Simulation summary

gaseous Ti(OMe)4(OMe2) (name: (dimethyl ether)tetramethoxotitanium) was studied in ωB97X-D3(BJ), where its minimum center–ligand bond length r(Ti–O) equals 1.801 angstrom, its maximum centre-to-ligand Ti–O distance equals 2.361 angstrom, its minimum O-Ti-O angle equals 80 degrees and its widest angle at titanium between two Ti–O bonds equals 179 degrees.